DFT results

* Nb5 Ta6(100) surface (C2/m, no. 12), 11.7 Å thin film: DFT-HSE06 calculated band gap 0.00 eV
* Ba1 Ir8 P4(110) surface (I4/m, no. 87), 22.0 Å thin film: DFT-PBEsol calculated band gap 0.00 eV
* Rh3 Ta2(010) surface (Fdd2, no. 43), 13.1 Å thin film: HSE12s calculated band gap 0.00 eV
* Ag4 Zn1 (C2/m, no. 12): HSEsol calculated band gap 0.00 eV
* Mo1 Ni2 Pt1(100) surface (I4/mmm, no. 139), 9.3 Å thin film: DFT-HSE06 calculated band gap 0.00 eV
* Al2 B1 Ga1 Li4 Se8 (C2, no. 5): M08-SO calculated band gap 5.15 eV
* Te(111) surface (Pm-3m, no. 221), 10.9 Å thin film: DFT-HSE06 (remark: doubtful: the gap is so narrow that the bands may be crossed or inverted) calculated band gap 0.13 eV; vs expt.: bulk Te (P3121): band gap 0.33 eV (bulk)
* Ag1 Ca2 In1(001) surface (Pmma, no. 51), 10.5 Å thin film: WC calculated band gap 0.00 eV
* Ag1 Ti1, (101) slab, approximately 14 Å thick, with Au on the outermost Ag sites: HSEsol calculated band gap 0.00 eV
* HfZrGa2 (I-4m2), (001) surface, 10.1 Å film: DFT-HSE06 calculated band gap 0.00 eV
* Br4 Cl2 Se1 Tl2(101) surface (I4/m, no. 87), 17.4 Å thin film: DFT-HSE06 calculated band gap 2.60 eV
* TiSn2TaS8 (P2/m), sheet, 2 layers: HSE06+D3(BJ) calculated band gap 0.00 eV